Within HSE06, Zr on Si's site in 3C-SiC (space group F-43m) (with the pure elements as reservoirs) (remark: a hybrid suits this metal reservoir poorly; not checked against measurements) is found to have a formation energy (EF = Eg/2) of 2.19 eV, a stable charge state q at midgap EF of 0.00 e and an E_form at the VBM (q = 0) of 2.19 eV.

An O atom (bonded to 1 In, 1 Ga and 1 Zn at 1.80 to 2.18 Å) in amorphous InGaZnO4 (defect-free, quenched sample 1) was studied in r2SCAN (remark: such values missed their lab check; a learned potential made the glass), where its ¹⁷O QCC (C_Q) equals 4.64 MHz and its quadrupolar asymmetry parameter ηQ equals 0.16.

Fe_Ti in anatase (titanium(IV) oxide) (charge +2, spin 2, about Cs symmetry, nucleus: O with 1 Fe at 1.86 Å and 2 Ti at 1.99 to 2.01 Å, 1.86 Å from the atom with the most spin) was studied in PBEsol on HSE06 geometries (remark: a lower, rearranged state exists), where its isotropic part of the ¹⁷O hyperfine tensor equals -1.44 MHz, its anisotropic ¹⁷O hyperfine coupling constant b (A∥ = a + 2b) equals -5.12 MHz, its ¹⁷O CQ equals -3.26 MHz and its Voronoi spin population of the atom equals 0.096 electrons.

La-doped wurtzite GaN with La on 33.3% of cation sites ((0001) film, equibiaxial strain +2%, one SQS realization, cell contents Ga₃₂La₁₆N₄₈) was studied in r2SCAN+rVV10, where its Q_Bader(Ga), mean equals 1.58 e, its Q_Bader(La), mean equals 1.83 e and its Q_Bader(N), mean equals -1.67 e.

Znᵢ in wurtzite gallium mononitride (space group P6₃mc, no. 186) (1E20 defects/cc, defect charge +2, free-carrier scattering off) was studied in PBEsol (partly with r2SCAN force constants) + T-matrix and Boltzmann transport (remark: the same calculation in r2SCAN missed its lab check on dopants that give free carriers; the defect's scattering is probably a little low), where its κ_lat perpendicular to c at 300 K equals 95.7 W/(m K) and its phonon thermal conductivity parallel to the c-axis at T = 300 K equals 90.4 W/(m K).

Within HSE06, Cr_Si in alpha-trisilicon tetranitride (Wyckoff 6c, CN = 4 (N), d_avg = 1.74 Å, μi = μi(elemental phase)) (remark: a lower state may be missing; a hybrid suits this metal reservoir poorly; not checked against measurements) is found to have an E_form at the VBM (q = -2) of 10.22 eV.

Within PBEsol, vacancy-assisted diffusion of substitutional Hf on Al sites in wurtzite aluminium nitride (space group P6₃mc, no. 186) (path: the lowest for long-range travel, charge -2) (remark: not checked against measurements) is found to have a migration barrier of 2.78 eV.

the exchange reaction ZrF₄(g) + BH₃(g) → ZrHF₃(g) + BH₂F(g) was studied in collision-limit rate theory on r2SCAN-D4//ωB97X-D3(BJ) (remark: not checked against measurements; no saddle was found, and the real rate may be far lower), where its log10 of an upper bound on the high-pressure-limit rate coefficient in cm³ molecule⁻¹ s⁻¹ at 100 °C equals -18.7, its log10 of an upper bound on the high-pressure-limit rate coefficient in cm³ molecule⁻¹ s⁻¹ at 200 °C equals -16.4, its log10 of an upper bound on the high-pressure-limit rate coefficient in cm³ molecule⁻¹ s⁻¹ at 300 °C equals -14.9 and its log10 of an upper bound on the high-pressure-limit rate coefficient in cm³ molecule⁻¹ s⁻¹ at 400 °C equals -13.9.

Within ωB97M-V without VV10//ωB97X-D3(BJ), gaseous IrCp(C4H6) (name: (butadiene)(cyclopentadienyl)iridium) is found to have an electric dipole moment of 1.40 D.

The etch step (*Si)2(*SiF)SiF → the surface without it + SiF2(g) (SiF2 leaving, with its neighbour's F; once the site has reacted with 1 F2) on bare Si(100), with buckled dimers (p(2×2)) (1.18 nm² cell) was studied in HSE06-D3(BJ)//r2SCAN+rVV10 (remark: r2SCAN+rVV10 missed its lab check on desorption; for the first to leave a perfect terrace; its electronic state is in doubt; other bonds change too), where its reaction energy of the product desorption step equals 1.86 eV.

Within r2SCAN+rVV10//rev-vdW-DF2, CCHCHCHC* dissociation into CHCHC* and CHC* on Ru(101̄1) (remark: not checked against measurements) is found to have a reaction energy at infinite separation of the adsorbed species of -0.02 eV.

Cu_Al in nickel monoaluminide (space group Pm3̄m, no. 221) was studied in RPBE + defect scattering theory (remark: not checked against measurements), where its specific residual resistivity (dilute limit) equals 1.46 μΩ cm per at.%.